{"compound": "P-1 In4Sn3O12(001) on R-3c RhF3(0001)", "method": "r²SCAN+rVV10 with HSE06 band edges", "valence band lineup (In₄Sn₃O₁₂ measured from RhF₃) [eV]": -0.862, "conduction band lineup (In₄Sn₃O₁₂ measured from RhF₃) [eV]": -1.29}
{"compound": "cubic RbCaF₃(100)/cubic KCl(100) heterojunction", "method": "r²SCAN+rVV10 with HSE06 band edges", "valence band lineup (RbCaF₃ measured from KCl) [eV]": -2.12, "conduction band lineup (RbCaF₃ measured from KCl) [eV]": 0.00155}
{"compound": "tetragonal HfO₂(100)/orthorhombic GeAsSe(001) heterojunction, fit 2", "method": "r²SCAN+rVV10 with HSE06 band edges", "valence band lineup (HfO₂ measured from GeAsSe) [eV]": -1.17, "conduction band lineup (HfO₂ measured from GeAsSe) [eV]": 2.85}
{"compound": "cubic PbTe(100)/orthorhombic Ba₂ZnSb₂(010) heterojunction", "method": "r²SCAN+rVV10 with HSE06 band edges", "valence band lineup (PbTe measured from Ba₂ZnSb₂) [eV]": -0.320, "conduction band lineup (PbTe measured from Ba₂ZnSb₂) [eV]": -0.550}
{"compound": "Fm-3m BaSe(100) on R-3m KNdTe2(10-14)", "method": "r²SCAN+rVV10 with HSE06 band edges", "remark": "4f levels left out", "valence band lineup (BaSe measured from KNdTe₂) [eV]": -1.16, "conduction band lineup (BaSe measured from KNdTe₂) [eV]": -0.0788}
{"compound": "cubic BaF₂(111)/β-PbF₂(111) heterojunction", "method": "r²SCAN+rVV10 with HSE06 band edges", "valence band lineup (BaF₂ measured from PbF₂) [eV]": -2.18, "conduction band lineup (BaF₂ measured from PbF₂) [eV]": 1.22}
{"compound": "rock-salt LiF(100)/trigonal CaMg₂As₂(101̄1) heterojunction", "method": "r²SCAN+rVV10 with HSE06 band edges", "valence band lineup (LiF measured from CaMg₂As₂) [eV]": -6.34, "conduction band lineup (LiF measured from CaMg₂As₂) [eV]": 3.67}
{"compound": "R-3m CdCl2(0001) on P-6m2 GaSe(0001)", "method": "r²SCAN+rVV10 with HSE06 band edges", "valence band lineup (CdCl₂ measured from GaSe) [eV]": -3.38, "conduction band lineup (CdCl₂ measured from GaSe) [eV]": -0.300}
{"compound": "cubic KBr(100)/cubic FeSi(100) heterojunction", "method": "r²SCAN+rVV10 with HSE06 band edges", "valence band lineup (KBr measured from FeSi) [eV]": -2.89, "conduction band lineup (KBr measured from FeSi) [eV]": 1.17}
{"compound": "tetragonal MgF₂(100)/tetragonal Ba₂ZnN₂(001) heterojunction, fit 3", "method": "r²SCAN+rVV10 with HSE06 band edges", "valence band lineup (MgF₂ measured from Ba₂ZnN₂) [eV]": -8.58, "conduction band lineup (MgF₂ measured from Ba₂ZnN₂) [eV]": -0.127}
{"compound": "I41/amd TiO2(112) on Cmcm Ta3N5(110), fit 3", "method": "r²SCAN+rVV10 with HSE06 band edges", "valence band lineup (TiO₂ measured from Ta₃N₅) [eV]": -1.73, "conduction band lineup (TiO₂ measured from Ta₃N₅) [eV]": -0.372}
{"compound": "Fm-3m SrO(100) on R-3m RbNdO2(0001)", "method": "r²SCAN+rVV10 with HSE06 band edges", "remark": "4f levels left out", "valence band lineup (SrO measured from RbNdO₂) [eV]": -2.45, "conduction band lineup (SrO measured from RbNdO₂) [eV]": -2.47}